## amorphous SiO2 with a surface OH density of 4.1 nm⁻², reaction O-H* + SiMe4 → O-SiMe3* + CH4 (first ligand exchange), 1.45 nm² cell
rev-vdW-DF2//r2SCAN+rVV10 results
remark: r2SCAN+rVV10 missed its lab check on barriers; one patch of a glass that a learned potential made; the reference surface relaxed to a lower form
activation energy Ea measured from the adsorbed state: 1.38 eV
transition-state energy relative to the separated reactants: 0.79 eV
activation barrier for the reverse reaction, starting from the adsorbed products: 2.49 eV
effective activation barrier E_eff (maximum height of any state above any preceding state, desorption included): 1.38 eV

## hydroxylated bixbyite In2O3(111), with 3.4 bridging OH per nm², reaction O-SnBr3* + H2O → O-SnBr2(OH)* + HBr (co-reactant's ligand exchange; following O-H* + SnBr4 → O-SnBr3* + HBr; the grafted Sn is bonded to one O and one OH of the surface), 1.78 nm² cell
HSE06-D3(BJ)//r2SCAN+rVV10 results
remark: r2SCAN+rVV10 missed its lab check on barriers; a higher saddle may lie on the way; a lower path may exist; the barrier may be largely the molecule's release from another site
Ea from the adsorbed state: 1.57 eV
transition-state energy relative to the separated reactants: 0.54 eV
Ea,rev (from adsorbed products): 0.08 eV
ΔE‡_overall, largest rise from any state to a subsequent one, desorption step included: 1.86 eV

## adsorbate-free NiO(100), etch step SF4(g) → F (on 1 Ni) + SF3 (on 2 Ni and 1 O), with the surface's Ni-O parted (SF4 breaking its S-F bond), 1.38 nm² cell
RPBE//r2SCAN+rVV10 results
remark: not checked against measurements; no Hubbard U; the path starts from an adduct; the saddle covers only a later part of the step
Ea from the adsorbed state: 0.39 eV
transition-state energy relative to the separated reactants: 0.57 eV
overall energy barrier (largest energy rise from any state to any later state): 0.57 eV

## hydroxylated MgO(111), with 13.1 bridging OH per nm², reaction O-H* + O-Mg(EtCp)* → (O)2Mg* + EtCpH (later ligand exchange; following O-H* + Mg(EtCp)2 → O-Mg(EtCp)* + EtCpH; the grafted Mg is bonded to one O and two OH of the surface), 0.91 nm² cell
rev-vdW-DF2//r2SCAN+rVV10 results
remark: r2SCAN+rVV10 missed its lab check on barriers; no saddle was found
reaction barrier: 2.49 eV

## β-Si3N4(0001) substrate with reactive-site densities of 6.0 NH2/nm² and 6.0 NH/nm², reaction N-Si(SiCl3)Cl2* + NH3 → N-Si(SiCl3)Cl(NH2)* + HCl (co-reactant's ligand exchange; following N-H* + Si2Cl6 → N-Si(SiCl3)Cl2* + HCl; the grafted Si is bonded to one NH of the surface; SiCl3 = trichlorosilyl), 1.50 nm² cell
ωB97M-V//r2SCAN+rVV10 results
remark: r2SCAN+rVV10 missed its lab check on barriers; the saddle may be that of another motion
highest minimum-to-saddle barrier: 0.74 eV
transition-state energy relative to the separated reactants: 0.20 eV

## Ge(111) with a single hydrogen atom chemisorbed on each first-layer germanium atom, etch step (*Ge)3GeH + CF3(g) → (*Ge)3Ge• + CHF3(g) (CF3• taking H), 1.25 nm² cell
r2SCAN+rVV10 results
remark: this method missed its lab check on barriers; no saddle was found; semilocal DFT tends to lower or remove radicals' barriers; the barrier from the intact adsorbed state is unknown
activation energy relative to the start of the reaction path: 0.00 eV
ΔE_overall (maximum of later-state minus earlier-state energy, incl. desorption): 0.14 eV

## α-Al2O3 (1-102) surface without adsorbates, etch step Cl2(g) → Cl (on 1 Al) + Cl (on 1 O) (Cl2 breaking its Cl-Cl bond), 1.22 nm² cell
RPBE//r2SCAN+rVV10 results
remark: not checked against measurements; a lower path may exist
Ea (from the adsorbed state): 0.73 eV
transition-state energy relative to the separated reactants: 0.55 eV
activation energy of the reverse reaction: 0.32 eV

## otherwise pristine InAs(001)-(2×4)β2, reaction PH3(g) + CH3* → PH2* + CH4(g) (exchange with a surface group; the molecule's H atom bonds to the surface group's C atom, and the rest of the molecule stays on the surface) at a surface In atom at the trench's edge, a neighbouring As bears H, 2.96 nm² cell
HSE06-D3(BJ)//r2SCAN+rVV10 results
remark: not checked against measurements
Ea from the adsorbed state: 1.23 eV
transition-state energy relative to the separated reactants: 0.37 eV
Ea,rev (from adsorbed products): 1.25 eV

## bare WO3(001) in the monoclinic phase, reaction H2 → H* + H* (dissociative adsorption), 1.08 nm² cell
rev-vdW-DF2//r2SCAN+rVV10 results
remark: r2SCAN+rVV10 missed its lab check on barriers
Ea from the adsorbed state: 1.02 eV
transition-state energy relative to the separated reactants: 0.89 eV
reverse reaction barrier: -0.01 eV
overall activation energy, largest rise from any state to a later one: 1.02 eV

## H/Si(100)-(2×1) with one H at each end of every dimer, reaction Si-H* + InEt3 → Si-InEt2* + C2H6 (ligand exchange on a hydrogen-ended surface), 1.18 nm² cell
r2SCAN+rVV10 results
remark: not checked against measurements
activation energy Ea measured from the adsorbed state: 0.87 eV
transition-state energy relative to the separated reactants: 0.17 eV
activation barrier for the reverse reaction, starting from the adsorbed products: 1.87 eV
effective activation barrier E_eff (maximum height of any state above any preceding state, desorption included): 0.87 eV

## AlN(10-10), with one NH2 on each top Al and one H on each top N, reaction N-H* + AlH3(NMe3) → N-AlH2(NMe3)* + H2 (first ligand exchange), 0.93 nm² cell
r2SCAN+rVV10 results
remark: this method missed its lab check on barriers; a higher saddle may lie on the way; a lower path may exist
activation energy Ea measured from the adsorbed state: 1.03 eV
transition-state energy relative to the separated reactants: 0.05 eV

## adsorbate-free GaP(110), etch step *GaBr2 + Br2(g) → *GaBr2-Br + Br (on 1 P), where Br is shared with Ga (Br2 splitting its Br-Br bond; once the site has reacted with 2 Br2), 1.25 nm² cell
RPBE//r2SCAN+rVV10 results
remark: not checked against measurements; a barrierless path may exist; a higher saddle may lie on the way; a lower path may exist; the molecule first splits at other atoms; the saddle covers only a later part of the step
activation energy relative to the start of the reaction path: 0.20 eV
transition-state energy relative to the separated reactants: -1.69 eV